crystal, symmetry, functional, product of resistivity and electron mean free path along the least favourable axis [×10⁻¹⁶ Ω m²]
V3Ru3Ir2, Pmmm, r2SCAN, 10.3